DFT results

Ru(0001), with a full layer of H in fcc hollows, intact adsorbed BuNH2, coverage 0.99 per nm² | r2SCAN on r2SCAN+rVV10 geometries | work function with the adsorbate: 3.98 eV
bare TiN(100), reacted H2O2 (split into 2 × OH (on Ti)), coverage 0.86 per nm² | r2SCAN on r2SCAN+rVV10 geometries (remark: other products may be lower) | work function with the adsorbate: 3.29 eV
clean Si-Co-Si trilayer-terminated CoSi2(111), intact adsorbed HfCp(NMe2)3, at a coverage of 0.91/nm² | r2SCAN on r2SCAN+rVV10 geometries | work function with the adsorbate: 3.18 eV
bare Mo(110), adsorbed product of the step AlMe2* → AlMe* + Me* (earlier: AlMe3 monomer dissociates at its bond to Me), coverage 0.89 per nm² | r2SCAN on r2SCAN+rVV10 geometries (remark: the product may have lower forms) | work function with the adsorbate: 4.15 eV